First-principles data

| Formula | Symmetry | System | Functional | Remark | Formation enthalpy [eV] |
|---|---|---|---|---|---|
| CeRh3B2 | P6/mmm | neutral cerium monovacancy, 36-atom cell, from the pure elements | OFR2 | doubtful: it includes the strain energy of another functional's geometry | 3.16 |